DFT results

## MgI2, sheet, +0.8% uniaxial strain in its plane, at right angles to a shortest lattice vector
HSE06@PBE results
theoretical band gap: 4.58 eV

## hexagonal trirubidium antimonide [No. 194], [1-100] axis strained uniaxially by -1.5%
MACE-MPA-0 (machine-learned potential) results
strain energy: 0.353 meV per atom
σ_uniaxial (tensile > 0): -0.153 GPa

## ordered Si3.5Ge1.5C2 [No. 160], under biaxial strain of -1.5% in the (0001) plane
DFT (PBE) results
electronic DOS in a window of about ±0.4 eV centered on the Fermi energy: 0.248 states/eV per atom
strain energy: 4.251 meV per atom
average of the two in-plane principal stresses (tension taken as positive): -2.808 GPa

## ScGa2AlO6 [R3]
SevenNet-l3i5 (machine-learned potential) results
remark: without LO-TO splitting
highest Γ-point phonon frequency: 661 cm⁻¹